{"compound": "Ba2SrZr2SnO9", "space_group": "P3m1, trigonal", "system": "-1% equibiaxial strain in (0001)", "method": "DFT (PBE)", "strain along the (0001) plane normal [%]": 0.736}
{"compound": "SrCaTa2O6", "space_group": "P4/mmm, tetragonal", "method": "SevenNet-l3i5 (machine-learned potential)", "volume per atom [Å³/atom]": 13.2}